Simulation summary

| crystal | method | remark | result |
|---|---|---|---|
| BaZrO3/PbZrO3 heterojunction, pseudomorphic on PbZrO3(001) | a dielectric-dependent hybrid+SOC | this method failed a lab check: barrier for electrons | conduction band offset of the second layer with respect to the first layer -0.748 eV |
| two-layer Cu2As4S3Cl2 | r2SCAN+rVV10 | this method failed a lab check: normal stiffness | out-of-plane interlayer stiffness 63.6 GPa/nm |
| I-42m NiSi3P4(102) on Ima2 Ca2Ga2O5(010) | r2SCAN+rVV10 | - | interface separation energy 1.46 J m-2; minimum interfacial distance 1.66 Å; interfacial dipole shift 1.51 eV |
| HfO2(001) [P4_2/nmc] (distorted by relaxation) on top of Ta(100) [Im-3m] | r2SCAN+rVV10 | an idealized interface; this method failed its lab check | inverse interface capacitance (electronic response only) -1.6 m²/F; ΔEOT (frozen ions) -0.6 Å |